Computed values

At the PBEsol+DMFT level, potassium hafnium titanium sulfide (K₄Hf₃TiS₈) (No. 166) shows a largest lasting moment of a d shell in the paramagnet of 1.201 μB, a largest instantaneous moment of a d shell of 1.837 μB and a mass enhancement of the quasiparticles of 1.740. At the HSE level, the (11-20) surface of NaGeBiTe3 (P3m1) (4.3 Å film) shows a computed band gap of 1.87 eV.